Simulation summary

r2SCAN meta-GGA predicts that a manganese atom occupying an aluminum lattice site (Mn$_{\mathrm{Al}}$) in monoclinic YAl$_{3}$N$_{4}$ (No. 8) (chemically ordered alloy, 2a site, 4 N neighbors, mean bond length 1.95 Å) has a QTAIM charge of the Mn atom with the defect in the +3 charge state of 1.66 e, a QTAIM charge of the Mn atom with the defect in the +1 charge state of 1.56 e, a QTAIM charge of the Mn atom with the defect in the 0 charge state of 1.45 e and a QTAIM charge of the Mn atom with the defect in the -1 charge state of 1.25 e.